At the DLPNO-CCSD(T)/CBS//B3LYP-D4 plus ωB97M-V/SMD solvation level, the aqueous cleavage of the B-N bond of B(OH)2-NHBH2 (a cluster model of boron nitride) by acid hydrolysis with H3O⁺ (extra explicit waters: 3, etchant: 1 M, mechanism: associative) (remark: this method missed its lab check; probably too high, as the hydronium must stay beside the bond) shows a Gibbs free energy of the reactant complex relative to the separated reactants at 25 °C of 34.5 kJ/mol, a Gibbs energy of activation Δ‡G for TS1 measured from the isolated reactants (formation of the B-O bond, 25 °C) of 72.2 kJ/mol, a ΔG of the first intermediate (adduct) vs. separated reactants at 25 °C of 71.4 kJ/mol, a G(TS2) − G(separated reactants) for H transfer at 25 °C of 106.5 kJ/mol, a Gibbs free energy change from the separated reactants to the second intermediate, an adduct, at 25 °C of 72.8 kJ/mol and a ΔG of the product complex vs. separated reactants (25 °C) of 7.9 kJ/mol.